DFT results

compound	space group	functional	mixing energy relative to Ag$_{2}$CdGeTe$_{4}$ and Au$_{2}$CdGeTe$_{4}$ in the I$\bar{4}$ structure [meV atom⁻¹]
tetragonal AgAuCdGeTe4	#82	GAM	-1.687